Simulation summary

At the r2SCAN meta-GGA level, an In atom (bonded to 6 O; 3.88 Å from the defect) at interstitial H (charge -1; as a hydroxyl; nearest metals In at 2.6 Å, In at 2.7 Å, In at 2.8 Å, In at 2.8 Å and In at 2.9 Å) in amorphous-phase In2O3 (remark: such values missed their lab check, which had only other elements; a learned potential made the glass; metals trap two of the electrons, and in HSE06 such forms are almost never as stable as charge +1; includes a lasting rearrangement of the glass) shows a quadrupole coupling constant C_Q of ¹¹⁵In of 100 MHz and a ηQ of 0.45.
At the LAK on r²SCAN geometries level, an In atom (bonded to 6 O; 3.45 Å from the defect) at an O vacancy holding two H (charge 0; as two H on metals; the missing O was bonded to 1 In and 2 Zn; nearest metals Zn at 2.0 Å, In at 2.1 Å, Zn at 2.3 Å, In at 3.4 Å and In at 3.4 Å) in amorphous In-Zn oxide (In:Zn = 2:1) (remark: such values missed their lab check, which had only other elements; a learned potential made the glass) shows a quadrupole coupling constant C_Q of ¹¹⁵In of -195 MHz.